When a Zn atom (bonded to 2 C, and to 2 O of the surface) of intact adsorbed ZnEt2 on clean monoclinic HfO$_2$($\bar{1}$11) slab (areal coverage of 0.76 per square nanometer) is calculated with PBEsol ΔSCF on r2SCAN+rVV10 geometries (remark: its lab check passed, but had no case like this; its calibration, in a metal, may not carry over), the core-level Zn 2p3/2 binding energy (from the vacuum level of the adsorbate-free surface, calibrated to one measured line) is 1026.35 eV.
We ran HSE06 ΔSCF on r2SCAN+rVV10 geometries on a surface Zn atom (bonded to 2 O and 2 F, and to Cl of the adsorbate; 2.7 Å below the adsorbate-free surface's top heavy atom) beside reacted MoO2Cl2 (split into ClMoO2 (on F, O and Zn) and Cl (on Zn)) on fluorinated wurtzite ZnO(10-10), with 11.9 F per nm² (areal coverage of 0.75 per square nanometer) (remark: its lab check passed, but had no case like this; the surface is metastable, as it has a lower form; its calibration, in a metal, may not carry over; other products may be lower) and found that its core-level Zn 2p3/2 binding energy (from the vacuum level of the adsorbate-free surface, calibrated to one measured line) is 1028.92 eV.
We ran PBEsol ΔSCF on r2SCAN+rVV10 geometries on a Zn atom (in CH3Zn; bonded to C, and to 3 Rh of the surface) of reacted ZnMe2 (split into CH3Zn (on Rh) and CH3 (on Rh)) on bare Rh(111) (coverage 1.01 per nm²) (remark: its lab check passed, but had no case like this; its calibration, in a metal, may not carry over; other products may be lower) and found that its core-level Zn 2p3/2 binding energy (from the Fermi level, calibrated to one measured line) is 1020.75 eV.
We ran r2SCAN ΔSCF on r2SCAN+rVV10 geometries on a Zn atom (in CH3Zn; bonded to C, and to Si of the surface) of reacted ZnMe2 (split into CH3Zn (on Si) and CH3 (on Si)) on bare Si(100), with buckled dimers (p(2×2)) (coverage 0.85 per nm²) (remark: its lab check passed, but had no case like this; its calibration, in a metal, may not carry over; other products may be lower) and found that its core-level Zn 2p3/2 binding energy (from the vacuum level of the adsorbate-free surface, calibrated to one measured line) is 1027.36 eV.
When a surface Zn atom (bonded to 4 O, and to O of the adsorbate; 2.4 Å below the adsorbate-free surface's top heavy atom) beside the adsorbed product of the step O-AlCl2* + H2O → O-AlCl(OH)* + HCl (earlier: AlCl3 monomer binds at O-H and loses Cl as HCl) on am-InGaZnO$_4$ with a surface OH concentration of 6.9 per nm² (areal coverage of 0.86 per square nanometer) is calculated with r2SCAN ΔSCF on r2SCAN+rVV10 geometries (remark: its lab check passed, but had no case like this; one small patch, and a learned potential made the glass; the surface is metastable, as it has a lower form; its calibration, in a metal, may not carry over; the product may have lower forms), the core-level Zn 2p3/2 binding energy (from the vacuum level of the adsorbate-free surface, calibrated to one measured line) is 1025.74 eV.
When a Zn atom (in C2H5Zn; bonded to C, and to 3 W of the surface) of reacted ZnEt2 (split into C2H5Zn (on W) and C2H5 (on W)) on clean W(110) (areal coverage of 0.88 per square nanometer) is calculated with PBEsol ΔSCF on r2SCAN+rVV10 geometries (remark: its lab check passed, but had no case like this; its calibration, in a metal, may not carry over; other products may be lower), the core-level Zn 2p3/2 binding energy (from the Fermi level, calibrated to one measured line) is 1020.99 eV.
When a Zn atom (bonded to 2 Cl) of gaseous zinc dichloride (ZnCl2) (isolated, in vacuum) is calculated with HSE06 ΔSCF on r2SCAN+rVV10 geometries (remark: its lab check passed, but lacked some of these elements; its calibration, in a metal, may not carry over), the core-level Zn 2p3/2 binding energy (from the vacuum level, calibrated to one measured line) is 1030.82 eV.
When the mean line of the regular Zn atoms inside the amorphous InGaZnO4 in a stack of amorphous Al2O3 on amorphous InGaZnO4 is calculated with r2SCAN ΔSCF on HSE06 geometries (remark: one small model of the interface), the core-level Zn 2p3/2 binding energy (from the valence band maximum of amorphous InGaZnO4, calibrated to one measured line) is 1019.77 eV.
We ran PBEsol ΔSCF on r2SCAN+rVV10 geometries on a surface Zn atom (bonded to 4 S; 3.9 Å below the surface's top heavy atom; one of 3 alike) of zinc-blende ZnS(110), with one H2S for each top Zn, a third of them split into SH and H (remark: its lab check passed, but had no case like this; the surface is metastable, as it has a lower form; its calibration, in a metal, may not carry over) and found that its core-level Zn 2p3/2 binding energy (from the vacuum level, calibrated to one measured line) is 1026.40 eV.
When a Zn atom (in C2H5Zn; bonded to C, and to Ge of the surface) of reacted ZnEt2 (split into C2H5Zn (on Ge) and C2H5 (on Si)) on Si0.5Ge0.5(100)-(2×1), with one H on each dimer atom (coverage 0.82 per nm²) is calculated with r2SCAN ΔSCF on r2SCAN+rVV10 geometries (remark: its lab check passed, but had no case like this; one random arrangement of the alloy; its calibration, in a metal, may not carry over; other products may be lower), the core-level Zn 2p3/2 binding energy (from the vacuum level of the adsorbate-free surface, calibrated to one measured line) is 1027.22 eV.